We ran DFT-r2SCAN on a neutral Al-on-Pd antisite in δ-Pd2Al3 (space group P-3m1) (30-atom cell) and found that its mean outward shift of the defect site's first shell of neighbours is 0.051 Å and its largest shift of a host atom is 0.175 Å.

When a neutral Cl-site vacancy in matlockite-type BaFCl (24-atom host supercell) is calculated with DFT-r2SCAN, the mean outward shift of the defect site's first shell of neighbours is -0.008 Å and the largest shift of a host atom is 0.021 Å.